Calculated properties

compound; space group; method; enthalpy of formation [eV atom⁻¹]; expt.
CHfN2Ti2; P3m1; r²SCAN; -1.6; -
CaCd2ClHHg2O5; R-3m; HSE06+D3; -1.2; -
H4N7ORe3W; Pm; r2SCAN+rVV10; -0.5; -
C8LuO8Zr12; R-3m; r²SCAN; -2.1; -
CoF12LiMg4; P21/m; r²SCAN; -3.4; -
Ni3P; I-4; r²SCAN; -0.4; formation enthalpy -220 kJ/mol
AcIrO3; Pnma; r2SCAN+rVV10; -2.3; -
La2O6TaV; P21/c; r²SCAN; -3.2; -
InLiO2; C2/m; r²SCAN; -1.9; -
CN2Re7; P3m1; r²SCAN; -0.1; -
Bi8Cu3Li5Ni8; R-3m; r2SCAN+rVV10; -0.1; -
Ba16Ag15Sb15PH; Amm2; r2SCANh; -1.0; -
Al2As3In2LiTe2; I-4m2; r2SCAN+rVV10; -0.6; -
ordered In0.5Ga0.5Te; P-3m1; r2SCAN+rVV10; -0.4; -
GePtRb2Te4; I4/mcm; r2SCANh; -0.7; -
Bi3F11In2O2; Pnma; r2SCAN+rVV10; -2.5; -
CaO7Ti3; Pnma; r²SCAN; -3.3; -
BiGeTe3; P-31m; r2SCAN+rVV10; -0.2; -
TlAgSi2O6; C2/c; r²SCAN; -2.0; -
Cs2H3ORb6; R-3m; r2SCAN+rVV10; -0.4; -
O3PdSr2; Pmm2; r2SCAN+rVV10; -2.3; -
Ba2O5W; Pnma; HSE06; -2.7; -
Cu2Hf3Ir3Sb3Sc2Sn2; P3m1; r²SCAN; -0.8; -
Ge6RhY2; Cmce; r²SCAN; -0.6; -
MnAu2TeO6; C2; r2SCAN+U; -1.0; -
Hf2Mg2O9Sc2; P-3c1; HSE06; -3.4; -
AlSb2; Cmc21; r2SCAN+rVV10; -0.1; -
VW8O25; P2; r²SCAN; -2.3; -
Cs3Se4V; Pnma; r2SCAN+rVV10; -1.3; -
Cu4LiTh; Cmmm; r²SCAN; -0.1; -
Al2CuN4P; Pmc21; r²SCAN; -1.0; -
Ni3In2Sb; Immm; LDA; -0.2; -